DFT results

HSE06 run on ZnTaO3 [P-1, No. 2] finished: calculated minimum direct energy gap = 2.96 eV, calculated band gap with SOC = 2.63 eV
HSE06 run on SrPt3O6 [Cmmm, No. 65] finished: calculated minimum direct energy gap = 0.95 eV